Computed values

Compound  Symmetry  Case  Theory  Remark  Result
Ni2Si  Pnma, #62  diffusion of interstitial O, H2O/H2 atmosphere with 1 bar of each gas, along the fastest direction [010], extrapolated from the dilute regime assuming no compound forms  r2SCAN + harmonic transition-state theory  not checked against measurements  base-10 logarithm of the permeability in atoms per meter per second at 100 °C -26.4; base-10 logarithm of the permeability in atoms per meter per second at 400 °C -5.8; base-10 logarithm of the permeability in atoms per meter per second at 800 °C 4.0
WSi2  I4/mmm, #139  diffusion of interstitial B, B2H6/H2 atmosphere with 1 bar of each gas, along the fastest direction [001], extrapolated from the dilute regime assuming no compound forms  r2SCAN + harmonic transition-state theory  not checked against measurements  base-10 logarithm of the permeability in atoms per meter per second at 100 °C -36.1; base-10 logarithm of the permeability in atoms per meter per second at 400 °C -7.6; base-10 logarithm of the permeability in atoms per meter per second at 800 °C 5.7
Zr  P63/mmc, #194  diffusion of interstitial O, approximately isotropic, value for the fastest direction, O2 gas at 1 bar, hypothetical dilute solid solution with no compound phases  r2SCAN+rVV10 + harmonic transition-state theory on rescaled r2SCAN geometries and vibrations  the same calculation in r2SCAN missed its lab check on diffusivities; beyond the dilute limit, so only a formal value  base-10 logarithm of the permeability in atoms per meter per second at 100 °C 72.8; base-10 logarithm of the permeability in atoms per meter per second at 400 °C 48.4; base-10 logarithm of the permeability in atoms per meter per second at 800 °C 37.1
CuAl2  I4/mcm  Ar migration by the interstitial mechanism, in the fastest direction, along [001], under 1 bar of Ar, as if the solution stayed dilute and no compound formed  r2SCAN+rVV10 + harmonic transition-state theory on rescaled r2SCAN geometries and vibrations  not checked against measurements; the small cell strains the interstitial, raising its energy; the small cell strains the saddle, raising its energy; one saddle of the network is mostly a move of host atoms, with an assumed prefactor  base-10 logarithm of the permeability in atoms per meter per second at 100 °C -71.9; base-10 logarithm of the permeability in atoms per meter per second at 400 °C -33.2; base-10 logarithm of the permeability in atoms per meter per second at 800 °C -15.3
RuAl  Pm-3m, #221  diffusion of interstitial B, in 1 bar B2H6 + 1 bar H2, dilute limit assumed, compound phases excluded  RPBE + harmonic transition-state theory on rescaled r2SCAN geometries and vibrations  not checked against measurements  base-10 logarithm of the permeability in atoms per meter per second at 100 °C 0.1
HfN  Fm-3m, #225  diffusion of interstitial H, 1 × 10⁵ Pa H2, excl. tunneling, ideal dilute solution assumed with no compound forming  RPBE + harmonic transition-state theory on rescaled r2SCAN geometries and vibrations  not checked against measurements  base-10 logarithm of the permeability in atoms per meter per second at 100 °C -20.6; base-10 logarithm of the permeability in atoms per meter per second at 400 °C -2.8; base-10 logarithm of the permeability in atoms per meter per second at 800 °C 5.5
ScAl  Pm-3m  F migration by the interstitial mechanism, under 1 bar each of HF and H2, as if the solution stayed dilute and no compound formed  r2SCAN+rVV10 + harmonic transition-state theory on rescaled r2SCAN geometries and vibrations  not checked against measurements; beyond the dilute limit, so only a formal value  base-10 logarithm of the permeability in atoms per meter per second at 100 °C 9.4; base-10 logarithm of the permeability in atoms per meter per second at 400 °C 13.2; base-10 logarithm of the permeability in atoms per meter per second at 800 °C 15.1
RhAl  Pm-3m, #221  diffusion of interstitial C, in 1 bar CH4 + 1 bar H2, dilute limit assumed, compound phases excluded  r2SCAN + harmonic transition-state theory  not checked against measurements  base-10 logarithm of the permeability in atoms per meter per second at 100 °C -51.5; base-10 logarithm of the permeability in atoms per meter per second at 400 °C -16.1; base-10 logarithm of the permeability in atoms per meter per second at 800 °C 0.5
IrAl  Pm-3m  P migration by the interstitial mechanism, under 1 bar of P2, as if the solution stayed dilute and no compound formed  RPBE + harmonic transition-state theory on rescaled r2SCAN geometries and vibrations  not checked against measurements; the real crystal is probably full of vacancies, unlike this ideal one; the small cell strains the interstitial, raising its energy; the small cell strains the saddle, raising its energy  base-10 logarithm of the permeability in atoms per meter per second at 100 °C -63.2; base-10 logarithm of the permeability in atoms per meter per second at 400 °C -27.1; base-10 logarithm of the permeability in atoms per meter per second at 800 °C -10.4
Mo3Al  Pm-3n  O migration by the interstitial mechanism, under 1 bar of O2, as if the solution stayed dilute and no compound formed  r2SCAN+rVV10 + harmonic transition-state theory on rescaled r2SCAN geometries and vibrations  not checked against measurements  base-10 logarithm of the permeability in atoms per meter per second at 100 °C 13.0; base-10 logarithm of the permeability in atoms per meter per second at 400 °C 15.3; base-10 logarithm of the permeability in atoms per meter per second at 800 °C 16.4
RuSi  Pm-3m, #221  diffusion of interstitial B, in 1 bar B2H6 + 1 bar H2, dilute limit assumed, compound phases excluded  r2SCAN+rVV10 + harmonic transition-state theory on rescaled r2SCAN geometries and vibrations  not checked against measurements  base-10 logarithm of the permeability in atoms per meter per second at 100 °C -30.3; base-10 logarithm of the permeability in atoms per meter per second at 400 °C -4.3; base-10 logarithm of the permeability in atoms per meter per second at 800 °C 7.8
TiSi2  Fddd  Cl migration by the interstitial mechanism, at rest Cl takes a site of Si and pushes that atom out, with a the shortest axis and c the longest, in the fastest direction, along [001], under 1 bar of Cl2, as if the solution stayed dilute and no compound formed  r2SCAN + harmonic transition-state theory  not checked against measurements  base-10 logarithm of the permeability in atoms per meter per second at 100 °C -46.1; base-10 logarithm of the permeability in atoms per meter per second at 400 °C -17.9; base-10 logarithm of the permeability in atoms per meter per second at 800 °C -4.8
OsAl  Pm-3m, #221  diffusion of interstitial F, in 1 bar HF + 1 bar H2, dilute limit assumed, compound phases excluded  PBEsol + harmonic transition-state theory on rescaled r2SCAN geometries and vibrations  not checked against measurements  base-10 logarithm of the permeability in atoms per meter per second at 100 °C -43.4; base-10 logarithm of the permeability in atoms per meter per second at 400 °C -16.1; base-10 logarithm of the permeability in atoms per meter per second at 800 °C -3.3
Al3Sc  Pm-3m  F migration by the interstitial mechanism, under 1 bar each of HF and H2, as if the solution stayed dilute and no compound formed  RPBE + harmonic transition-state theory on rescaled r2SCAN geometries and vibrations  not checked against measurements  base-10 logarithm of the permeability in atoms per meter per second at 100 °C -2.5; base-10 logarithm of the permeability in atoms per meter per second at 400 °C 6.8; base-10 logarithm of the permeability in atoms per meter per second at 800 °C 11.1
W  Im-3m  P migration by the interstitial mechanism, under 1 bar of P2, as if the solution stayed dilute and no compound formed  r2SCAN + harmonic transition-state theory  not checked against measurements; the barrier differs much at the rougher settings that chose the path  base-10 logarithm of the permeability in atoms per meter per second at 100 °C -54.6; base-10 logarithm of the permeability in atoms per meter per second at 400 °C -22.8; base-10 logarithm of the permeability in atoms per meter per second at 800 °C -8.0
Pd2Si  P-62m  F migration by the interstitial mechanism, in the fastest direction, along [001], under 1 bar each of HF and H2, as if the solution stayed dilute and no compound formed  PBEsol + harmonic transition-state theory on rescaled r2SCAN geometries and vibrations  not checked against measurements  base-10 logarithm of the permeability in atoms per meter per second at 100 °C -27.5; base-10 logarithm of the permeability in atoms per meter per second at 400 °C -7.3; base-10 logarithm of the permeability in atoms per meter per second at 800 °C 2.2
Pt  Fm-3m  B migration by the interstitial mechanism, under 1 bar each of B2H6 and H2, as if the solution stayed dilute and no compound formed  r2SCAN + harmonic transition-state theory  this method missed its lab check on diffusivities; run without spin, though r2SCAN would give the crystal moments; beyond the dilute limit, so only a formal value  base-10 logarithm of the permeability in atoms per meter per second at 100 °C 17.0; base-10 logarithm of the permeability in atoms per meter per second at 400 °C 21.8; base-10 logarithm of the permeability in atoms per meter per second at 800 °C 24.2
Rh  Fm-3m  B migration by the interstitial mechanism, under 1 bar each of B2H6 and H2, as if the solution stayed dilute and no compound formed  r2SCAN + harmonic transition-state theory  this method missed its lab check on diffusivities; beyond the dilute limit, so only a formal value  base-10 logarithm of the permeability in atoms per meter per second at 100 °C 1.8; base-10 logarithm of the permeability in atoms per meter per second at 400 °C 13.2; base-10 logarithm of the permeability in atoms per meter per second at 800 °C 18.6
TiAl3  I4/mmm  B migration by the interstitial mechanism, in the fastest direction, within the (001) plane, under 1 bar each of B2H6 and H2, as if the solution stayed dilute and no compound formed  r2SCAN + harmonic transition-state theory  not checked against measurements; beyond the dilute limit, so only a formal value  base-10 logarithm of the permeability in atoms per meter per second at 400 °C 10.5; base-10 logarithm of the permeability in atoms per meter per second at 800 °C 17.0
Ni3Si  Pm-3m, #221  diffusion of interstitial F, in 1 bar HF + 1 bar H2, dilute limit assumed, compound phases excluded  PBEsol + harmonic transition-state theory on rescaled r2SCAN geometries and vibrations  not checked against measurements  base-10 logarithm of the permeability in atoms per meter per second at 100 °C -58.1; base-10 logarithm of the permeability in atoms per meter per second at 400 °C -24.0; base-10 logarithm of the permeability in atoms per meter per second at 800 °C -8.1
V  Im-3m  H migration by the interstitial mechanism, no tunneling, under 1 bar of H2, as if the solution stayed dilute and no compound formed  PBEsol + harmonic transition-state theory on rescaled r2SCAN geometries and vibrations  the same calculation in r2SCAN missed its lab check on activation energies; run without spin, though r2SCAN would give the crystal moments; rough, as the barrier is comparable to kT; beyond the dilute limit, so only a formal value  base-10 logarithm of the permeability in atoms per meter per second at 100 °C 24.3; base-10 logarithm of the permeability in atoms per meter per second at 400 °C 22.0; base-10 logarithm of the permeability in atoms per meter per second at 800 °C 21.0
TiAlN2  I41/amd, #141  diffusion of interstitial O, at rest O takes a site of N and pushes that atom out, in the fastest direction, within the (001) plane, under 1 bar of O2, as if the solution stayed dilute and no compound formed  PBEsol + harmonic transition-state theory on rescaled r2SCAN geometries and vibrations  not checked against measurements  base-10 logarithm of the permeability in atoms per meter per second at 100 °C -22.9; base-10 logarithm of the permeability in atoms per meter per second at 400 °C -4.7; base-10 logarithm of the permeability in atoms per meter per second at 800 °C 3.7
TaSi2  P6222  F migration by the interstitial mechanism, in the fastest direction, nearly isotropic, under 1 bar each of HF and H2, as if the solution stayed dilute and no compound formed  PBEsol + harmonic transition-state theory on rescaled r2SCAN geometries and vibrations  not checked against measurements  base-10 logarithm of the permeability in atoms per meter per second at 100 °C -40.4; base-10 logarithm of the permeability in atoms per meter per second at 400 °C -14.6; base-10 logarithm of the permeability in atoms per meter per second at 800 °C -2.5
Ir  Fm-3m, #225  diffusion of interstitial I, path through substitutional I formed by Ir kick-out, HI/H2 atmosphere with 1 bar of each gas, ideal dilute behaviour assumed, compound formation excluded  r2SCAN + harmonic transition-state theory  not checked against measurements; the small cell strains the interstitial, raising its energy; the small cell strains the saddle, raising its energy  base-10 logarithm of the permeability in atoms per meter per second at 100 °C -179.8; base-10 logarithm of the permeability in atoms per meter per second at 400 °C -92.1; base-10 logarithm of the permeability in atoms per meter per second at 800 °C -51.4